First-principles data

formula	space group	system	method	S (p = 10¹⁹ cm⁻³, T = 600 K, constant τ) [uV/K]	conductivity mass of holes (p = 10¹⁹ cm⁻³, T = 600 K) [m_e]	Fermi surface complexity factor at a hole concentration of 10¹⁹ cm⁻³ and 600 K	peak thermoelectric power factor (PF) for holes at 600 K with a constant relaxation time of 10 fs [μW/(cm K²)]	peak thermoelectric power factor (PF) for holes along the most favourable axis at 600 K with a constant relaxation time of 10 fs [μW/(cm K²)]	p-type PF_best/PF_worst at 600 K and the optimal doping for the best axis
monoclinic CuAlTeS	Cc	temperature: 600, bands: hse06, doping: 19	Boltzmann transport at a constant relaxation time (r²SCAN's bands fitted to HSE06's, with spin-orbit coupling)	395	0.86	1.4	35.5	51.4	2.3
CdAlSbTe	R3m	temperature: 600, bands: hse06, doping: 19	Boltzmann transport at a constant relaxation time (r²SCAN's bands fitted to HSE06's, with spin-orbit coupling)	309	0.45	1.3	15.9	16.7	1.2
monoclinic SiTeS	P21/c	temperature: 600, bands: hse06, doping: 19	Boltzmann transport at a constant relaxation time (r²SCAN's bands fitted to HSE06's, with spin-orbit coupling)	557	5.35	0.6	12.0	20.4	2.8
CdI2-type SiS2	P-3m1	temperature: 600, bands: hse06, doping: 19	Boltzmann transport at a constant relaxation time (r²SCAN's bands fitted to HSE06's, with spin-orbit coupling)	576	0.70	15.9	137.1	160.9	1.8
tetragonal CdZnGe2P4	I-4	temperature: 600, bands: hse06, doping: 19	Boltzmann transport at a constant relaxation time (r²SCAN's bands fitted to HSE06's, with spin-orbit coupling)	421	0.51	4.1	41.9	44.2	1.1
rhombohedral CdAlSbSe	R3m	temperature: 600, bands: hse06, doping: 19	Boltzmann transport at a constant relaxation time (r²SCAN's bands fitted to HSE06's, with spin-orbit coupling)	283	0.38	1.3	10.0	14.3	9.7